Crystal  Space group  Functional  Remark  Mixing enthalpy with respect to Cm BiGaO3 and Cm BiAlO3 [meV per atom]
ordered BiAl0.5Ga0.5O3  Cm, No. 8  revPBE0  doubtful: the cell and its end members may not have kept one structure  3.400